{"compound": "intermetallic Zr₂Co₂NiIr", "space_group": "C2/m, no. 12", "method": "GGA-PBEsol", "lowest ω_opt(Γ) (< 0 if imaginary) [cm⁻¹]": 44.16}
{"compound": "Pb₂Ge₃C", "space_group": "Cm, no. 8", "method": "PET-OMAD-S (machine-learned potential)", "volume [Å^3/atom]": 23.8}
{"compound": "intermetallic HfZr₂Pd", "space_group": "P4/mmm, no. 123", "method": "DFT-LDA", "near-Fermi-level density of states (DOS, window half-width ≈ 0.2 eV) [states/eV per atom]": 0.816, "⟨vF⟩ [10⁵ m/s]": 3.658}
{"compound": "intermetallic Fe₅Ga", "space_group": "Cmmm, no. 65", "system": "+0.8% biaxial strain in the (001) plane", "method": "GGA-PBEsol", "remark": "without LO-TO splitting", "highest phonon wavenumber at q = 0 (without LO–TO splitting) [cm⁻¹]": 317}
{"compound": "PdAlTe₄ (palladium aluminum telluride)", "space_group": "C2/m, no. 12", "system": "-1.6% biaxial strain in the (001) plane", "method": "HSE", "computed band gap [eV]": 0.00}
{"compound": "HfPt₃S₈ (hafnium platinum sulfide)", "space_group": "P-3m1, no. 164", "method": "MVS", "harmonic average of the effective mass of holes over crystal directions [m₀]": 1.699}
{"compound": "intermetallic AuZn", "space_group": "Pmma, no. 51", "experiment": "AuZn (Pm-3m): formation enthalpy = -46.1 kJ/mol (298 K)", "method": "GGA-PBEsol", "ΔEf [eV/atom]": -0.22}
{"compound": "Cd4ZnTe5", "space_group": "R3m", "method": "r²SCAN", "unit-cell parameter a [Å]": 4.570, "unit-cell edge length c [Å]": 56.21, "volumetric mass density [g/cm^3]": 5.649, "average nearest-neighbor distance [Å]": 2.780}